DFT results

We ran optB88-vdW on Heusler TiCu₂Al (remark: without LO-TO splitting) and found that its highest optical phonon frequency at Γ is 270 cm⁻¹.
We ran r2SCAN meta-GGA on ordered ZnSe₀.₅Te₀.₅ (P3m1, #156) (P = 1 GPa) (remark: without LO-TO splitting) and found that its highest optical phonon frequency at Γ is 236 cm⁻¹.
We ran DFT (PBEsol) on PtLi₂In (P4/mmm, #123) (remark: without LO-TO splitting) and found that its highest optical phonon frequency at Γ is 421 cm⁻¹.
We ran DFT (PBEsol) on LaCuOTe (P4/nmm) (remark: without LO-TO splitting) and found that its highest optical phonon frequency at Γ is 403 cm⁻¹.
When Ba₂Ni₃S₅ (Cmmm, #65) is calculated with r2SCAN meta-GGA (remark: without LO-TO splitting), the highest optical phonon frequency at Γ is 377 cm⁻¹.
We ran r2SCAN meta-GGA on MgZrNi2 (Fm-3m) (+2.25% shear strain between [001] and [110]) (remark: without LO-TO splitting) and found that its highest optical phonon frequency at Γ is 307 cm⁻¹.
When K2Ga2GeO6 (C2/m) (at 9 GPa) is calculated with DFT (PBEsol) (remark: without LO-TO splitting), the highest optical phonon frequency at Γ is 625 cm⁻¹.
When half-Heusler ZrPdSn ((111) in-plane biaxial strain of -1%) is calculated with PET-MAD-S 1.6 (machine-learned potential) (remark: without LO-TO splitting), the highest optical phonon frequency at Γ is 206 cm⁻¹.
When ordered SnPtSTe₂.₅Se₀.₅ (Cm, #8) is calculated with r2SCAN meta-GGA (remark: doubtful: it relaxed to a cell whose proportions differ from the given one's by over 8%; without LO-TO splitting), the highest optical phonon frequency at Γ is 287 cm⁻¹.
We ran DFT (PBEsol) on Pt₅Ge (C2/m, #12) (remark: without LO-TO splitting) and found that its highest optical phonon frequency at Γ is 240 cm⁻¹.
We ran r2SCAN meta-GGA on FePS (P2₁/c, #14) (remark: without LO-TO splitting) and found that its highest optical phonon frequency at Γ is 482 cm⁻¹.
When Mo₂RhCo (Pmmm, #47) ([001] axis strained uniaxially by +2.4%) is calculated with PET-MAD-S 1.6 (machine-learned potential) (remark: without LO-TO splitting), the highest optical phonon frequency at Γ is 234 cm⁻¹.
We ran DFT (PBEsol) on K₃AlGa₂O₆ (C2/m, #12) (remark: without LO-TO splitting) and found that its highest optical phonon frequency at Γ is 561 cm⁻¹.
When NaAgTe (P4/nmm, #129) is calculated with DFT (PBEsol) (remark: without LO-TO splitting), the highest optical phonon frequency at Γ is 149 cm⁻¹.
When MgPdGa (I4mm) is calculated with DFT (PBEsol) (remark: without LO-TO splitting), the highest optical phonon frequency at Γ is 295 cm⁻¹.
We ran DFT (PBEsol) on ordered TaNbGe₀.₅Si₀.₅ (P4mm, #99) (remark: without LO-TO splitting) and found that its highest optical phonon frequency at Γ is 398 cm⁻¹.